Calculated properties

* a-SiO2 with 4.1 OH/nm², reaction O-H* + O-AlBr2* → (O)2AlBr* + HBr (later ligand exchange; following O-H* + AlBr3 → O-AlBr2* + HBr; the grafted Al is bonded to one O and one OH of the surface), slab model with a 1.45 nm² lateral cell: RPBE//r2SCAN+rVV10 (remark: r2SCAN+rVV10 missed its lab check on barriers; one patch of a glass that a learned potential made; other bonds change too) backward barrier from the adsorbed products 0.29 eV, maximum uphill energy along the full pathway through desorption, from any state to any later one 1.30 eV
* protolytic elimination of HF from Ir(OH)2F4 + H2O to form Ir(OH)3F3 in the gas phase: transition-state theory with Eckart tunneling on CCSD(T)//ωB97X-D3(BJ) (remark: the same calculation in ωB97M-V missed its lab check on rates; strong spin-orbit coupling is left out; its basis overbinds saddles with such heavy atoms, so the barrier is probably too low) log10 of the high-pressure-limit rate constant (cm³ molecule⁻¹ s⁻¹) at 100 °C -35.3, log10 of the high-pressure-limit rate constant (cm³ molecule⁻¹ s⁻¹) at 200 °C -30.5, log10 of the high-pressure-limit rate constant (cm³ molecule⁻¹ s⁻¹) at 300 °C -27.3, log10 of the high-pressure-limit rate constant (cm³ molecule⁻¹ s⁻¹) at 400 °C -25.1
* monoclinic HfO2 (P21/c), Nb on Hf's site next to interstitial H, net spin 0 μB at charge 0 and 1 μB at charge -1: DD-r2SCAN generalized coordinate change ΔQ, charge states 0/-1 1.67 amu^½ Å, largest atomic displacement between the 0 and -1 charge states 0.16 Å
* 3C-SiC (F-43m), Sn on C's site, charge +2, 2 unpaired electrons, no free-carrier scattering, 1e20 defects/cm³: r2SCAN + T-matrix and Boltzmann transport (remark: this method missed its lab check on dopants that give free carriers; the defect's scattering is probably a little low; leaves out scattering by the defect's spin or reorientation; rough, as its electronic state depends on the k-points) ⟨τ_ph-def⁻¹⟩ at 2 THz (IFC perturbation only) 0.61 ns⁻¹, ⟨τ_ph-def⁻¹⟩ at 3 THz (IFC perturbation only) 3.6 ns⁻¹, ⟨τ_ph-def⁻¹⟩ at 4 THz (IFC perturbation only) 16 ns⁻¹, ⟨τ_ph-def⁻¹⟩ at 6 THz (IFC perturbation only) 220 ns⁻¹, ⟨τ_ph-def⁻¹⟩ at 8 THz (IFC perturbation only) 260 ns⁻¹, ⟨τ_ph-def⁻¹⟩ at 12 THz (IFC perturbation only) 130 ns⁻¹
* thermal ALD of Cu on Cu(111) from Cu(hfac)(cod), then O3, then H2, doses: 10 Pa for 2 s then 100 Pa for 10 s then 100 Pa for 10 s, with 5 s purges, cod: 1,5-cyclooctadiene, hfac: hexafluoroacetylacetonate: a mean-field microkinetic model on r2SCAN+rVV10//rev-vdW-DF2 (worse than guessing on published processes) (remark: this model missed its lab check; the precursor already loosens a ligand as it lands; the model has no sink for the precursor's carbon, so any that stays limits growth; saturation is unsure, as dense layers rebuild the surface; the window has gaps) onset temperature of the ALD window in a scan from 50 to 400 °C 150 °C
* Os (osmium) (P63/mmc), V substituting for Os at the I2 intrinsic stacking fault on (0001): DFT-r2SCAN (remark: this method missed its lab check) change in fault energy per 1% of sites, estimated for a dilute random solid solution -4.0 mJ/m²
* interstitial O near the interface of SiO2 with the ±c faces of 4H-SiC, 3.9 Å into the amorphous SiO2 from interface 2, the C face, (000-1), of 4H-SiC against SiO2, bonded to 2 Si at charge 0, bonded to 2 Si at charge -2, Fermi level at the VBM of 4H-SiC, against O2 molecules: HISS (remark: one site in one model; includes a wider rearrangement of the stack; its rebonding leaves an atom further out short of a bond; the defect moves or rebonds away from this site; not converged with the cell's size; its depth differs with its charge; not checked against measurements) formation energy of the -2 charge state 3.04 eV
* amorphous In-Ga-Zn-O (In:Ga:Zn = 2:1:3), Zn atom (bonded to 4 O; 3.91 Å from the defect) at interstitial H (charge -1; as H on metal; nearest metals Zn at 1.7 Å, Zn at 1.9 Å, Zn at 2.5 Å, Zn at 2.8 Å and Zn at 3.1 Å): DFT-r2SCAN (remark: such values missed their lab check; a learned potential made the glass; usually not the lowest form at this charge; includes a lasting rearrangement of the glass) electric quadrupole interaction constant C_Q(⁶⁷Zn) 19.8 MHz, quadrupole asymmetry parameter η 0.58